Within CCSD(T)//ωB97X-D3(BJ), the gas-phase dissociation InH(OiPr) → In(OiPr) + H (remark: not checked against measurements) is found to have a bond dissociation energy at 0 K of 0.82 eV.